1. Mg2MnSe3 (Cm): DD-r2SCANH (remark: not the ground state) calculated largest spacing between adjacent energy levels near the Fermi level 3.407 eV, calculated occupied-unoccupied gap 3.407 eV, largest atomic spin magnetic moment 4.520 Bohr magnetons
2. PdPtGe (I-4m2), (100) surface, 7.9 Å film: HSE06 hybrid DFT D(E) averaged from about 0.2 eV below to about 0.2 eV above E_F 0.473 states/eV per atom
3. Fr2VOF5 (I4mm): HISS+SOC calculated band gap 5.64 eV
4. NbSiSb (P4/nmm), (100) surface, 9.1 Å film: r2SCAN meta-GGA nearest-neighbor distance averaged over all atoms 2.658 Å, film thickness measured between the outermost atomic centers 7.443 Å, minimum interatomic distance 2.475 Å
5. gallium(III) antimonide-I: HISS calculated largest spacing between adjacent energy levels near the Fermi level 1.238 eV, calculated occupied-unoccupied gap 1.238 eV; vs observed: band gap = 0.73 eV (zincblende, 300 K)
6. SrCaAg (C2/m), (001)-oriented surface, 21.7 Å thin film: HSE06 hybrid DFT D(E) averaged from about 0.2 eV below to about 0.2 eV above E_F 0.664 states/eV per atom
7. ordered Ba0.25Sr0.75S (P4/mmm), (110)-oriented surface, 12.2 Å thin film: HSE06 hybrid DFT nearest-neighbor distance averaged over all atoms 2.995 Å, film thickness measured between the outermost atomic centers 9.511 Å, minimum interatomic distance 2.942 Å
8. RbTlCdSe2 (C2/m): DFT (PBEsol) enthalpy of formation -0.68 eV per atom
9. Nb3W3Mo2 (Immm), (100) surface, 9.0 Å film: HSE12 (remark: doubtful: it includes the strain energy of another functional's geometry) surface energy σ 3.19 J/m2
10. SrW2O6 (C2/m), (010) surface, 13.2 Å film: HSE06 hybrid DFT nearest-neighbor distance averaged over all atoms 1.925 Å, film thickness measured between the outermost atomic centers 12.65 Å, minimum interatomic distance 1.760 Å
11. CaV2O5 (Cmcm): r2SCAN meta-GGA magnetic moment per atom 0.25 Bohr magnetons per atom
12. Mg2Cd2AsSe2I (P1): HSE06 hybrid DFT average distance between Mg and its 3 nearest neighbours 2.572 Å
13. Pb4SSe3 (C2/m), (010) surface, 6.4 Å film: r2SCAN meta-GGA surface energy σ 0.52 J/m2
14. Ti4CSb2 (I4/mmm), (001) surface, 14.0 Å film: PET-OMAD-S (machine-learned potential) surface energy σ 0.54 J/m2
15. Ti2ZnN (P6_3/mmc), substitutional gold on the titanium site, 6.25% Au substitution: r2SCAN meta-GGA unit-cell edge length a 3.002 Å, unit cell dimension c 13.53 Å, average bond length at the dopant site (3 nearest neighbors) 2.517 Å, relative change in volume per atom 1.420 %
16. Fe4Co3PtNi2 (Amm2), (010) surface, 3.6 Å film: HISS work function Φ 4.33 eV
17. zinc-blende mercuric sulfide, substitutional zirconium on the mercury site, 25% Zr substitution: r2SCAN meta-GGA (remark: doubtful) relative change in volume per atom 5.981 %
18. Ag2Sn (P-62m): HISS D(E) averaged from about 0.4 eV below to about 0.4 eV above E_F 0.255 states/eV per atom
19. CaMg5Ag2 (Immm), (010)-oriented surface, 8.7 Å thin film: DFT (PBEsol) calculated band gap 0.00 eV
20. wolframite-type zinc tungsten oxide, substitutional gold on the zinc site, substitution level 1/4: r2SCAN+D3(BJ)-ATM total spin magnetic moment of the cell 1 Bohr magnetons, largest atomic spin magnetic moment 0.502 Bohr magnetons
21. ZrIr4Sn6 (I-42m), (001)-oriented surface, 4.8 Å thin film: DFT (PBEsol) work function Φ 4.62 eV
22. WCo (R-3m): CHGNet 0.3.0 (machine-learned potential) mean atomic volume 13.7 Å^3/atom
23. Cu2SbTe3 (Cc): DFT (PBEsol) enthalpy of formation 0.03 eV per atom
24. C14 NbCr2, (10-10)-oriented surface, 4.2 Å thin film: r2SCAN meta-GGA calculated band gap 0.00 eV